Computed values

SC16 GaAs by DFT-r2SCAN -> theoretical E_gap (HOMO-LUMO) 0.000 eV
AlB3P3As (Pm), V(As) (q = 0) center, 32 atoms/cell by N12 (remark: doubtful: the moment doesn't fit the electron count, so bands are partly filled on this k-mesh) -> theoretical E_gap (HOMO-LUMO) 0.000 eV
brownmillerite-type Ca2Al2O5, Ag(Al) center (6-fold site), doped with 25% silver by HISS -> theoretical E_gap (HOMO-LUMO) 2.878 eV
UMnO4 (Imma) by M06-SX -> theoretical E_gap (HOMO-LUMO) 1.806 eV, maximum local spin moment 4.522 μ_B
Ga4Se3S (Pmc21), neutral Ga vacancy (site 3 of 4), 32-atom cell by r2SCAN+D3(BJ) -> theoretical E_gap (HOMO-LUMO) 0.000 eV
Ag3PSe4 (P-43n) by vdW-DF2 -> theoretical E_gap (HOMO-LUMO) 0.000 eV
antifluorite Na2Se (Fm-3m), neutral Na vacancy, 24-atom cell by RS-DDH (remark: doubtful: the cell's symmetry or starting geometry may have kept it from a lower structure) -> theoretical E_gap (HOMO-LUMO) 0.000 eV
Bi4V2O11 (P-1), neutral vanadium-on-bismuth antisite defect (site 2 of 2), 34 atoms/cell by DFT-r2SCAN -> theoretical E_gap (HOMO-LUMO) 1.134 eV
CsSnSb (P3m1), Te(Sb) center, 1 in every 9 substituted by DFT-r2SCAN -> theoretical E_gap (HOMO-LUMO) 0.000 eV
gurimite (Ba3V2O8), P(O) center (5-fold site), doped with 12.5% phosphorus by r2SCAN0 -> theoretical E_gap (HOMO-LUMO) 2.106 eV, M_tot per cell 1 μ_B, maximum local spin moment 0.442 μ_B
CuAl2AsSe2 (I-4m2), Bi(Se) center, 1 in every 10 substituted by GW (G₀W₀@r2SCAN) -> theoretical E_gap (HOMO-LUMO) 0.567 eV
CsH6AsC2Se2 (C2/c), Si(As) center, 1 in every 4 substituted by evGW0@r2SCAN -> theoretical E_gap (HOMO-LUMO) 3.211 eV